Q: What does PBEsol give for ZrBa6O8 in Fm-3m (remark: without LO-TO splitting)?
A: The highest phonon wavenumber at q = 0 (without LO–TO splitting) is 538 cm-1.

Task: estimate the PBEsol result for RbCsH4As2 in Pm (remark: without LO-TO splitting).
Answer: highest phonon wavenumber at q = 0 (without LO–TO splitting) 2050 cm-1

Task: estimate the mBEEF result for Si7C in Pmm2 (uniaxially strained by -2.4% along [010]).
Answer: volume per atom 16.8 Å3/atom

Q: What does PBEsol give for Na2Rb4AsP in P-6m2 (lattice parameters set to K4Na2AsP values) (remark: without LO-TO splitting)?
A: The highest phonon wavenumber at q = 0 (without LO–TO splitting) is 181 cm-1.

Task: estimate the HSE06 result for MgAg2SiTe4 in I-42m.
Answer: calculated direct gap E_g,dir 1.427 eV

Q: What does r2SCAN give for TlHBr2 in I4/mcm?
A: The one-third of the trace of the high-frequency dielectric tensor is 4.072 and the zero-frequency electronic refractive index (directional average) is 2.018.

Q: What does HSE06 give for ZrY2N3 in P-3m1 (at 4 GPa)?
A: The calculated VBM–CBM gap is 0.00 eV.

Task: estimate the PBEsol result for Pb2Hg2AsP2Sb in C2.
Answer: Debye temperature from elastic constants 161.8 K

Task: estimate the LDA result for IrV in P21/m (lattice parameters set to NbIr values).
Answer: DOS within ~0.2 eV of E_F 1.074 states/eV per atom and Fermi-surface average of v_F 2.861 10⁵ m/s

Task: estimate the PBEsol result for CaZn4Se4Te in Imm2 (+3% shear strain between [100] and [010]).
Answer: energy difference ΔE with respect to the unstrained lattice 0.785 meV per atom and σ_shear 0.328 GPa

Q: What does HSE06 give for VAgBaRbSe4 in I-4?
A: The maximum local spin moment is 1.104 μB.

Q: What does r2SCAN give for SnSi5 in C2/m?
A: The electron band mass is 0.27 m₀.

Task: estimate the PBEsol result for Si6Sn2CGe3 in Fmm2.
Answer: Hill shear modulus 38.22 GPa, VRH-averaged elastic modulus E 98.06 GPa, Γ-point frequency of the computational cell's topmost phonon branch 668.8 cm-1, mixing energy relative to Si2CGe and Si2SnGe in the Fmm2 structure 27.55 meV per atom, ν_VRH 0.283 and longitudinal wave speed c_L in a polycrystal 5.551 km/s

Q: What does PBEsol give for Pb4SSe2Te in R3m?
A: The volume per atom is 37.2 Å3/atom.

Task: estimate the PBEsol result for In4GeSb2S in I-42m (remark: without LO-TO splitting).
Answer: highest phonon wavenumber at q = 0 (without LO–TO splitting) 212 cm-1

Task: estimate the r2SCAN result for Au2KRbSeS in Amm2 (biaxially strained by +0.5% in the (001) plane).
Answer: volume per atom 30.6 Å3/atom